Computed values

Cs2N2Cl (space group C2/m) | r²SCAN, with a whole hole (remark: may be 1 to 2 eV off in a magnet with no gap) | N K-edge first-peak energy with a full core hole 399.3 eV | N K-edge E0 (first inflection, FCH) 398.9 eV | photon energy of the most intense N 1s NEXAFS resonance with a full core hole 399.3 eV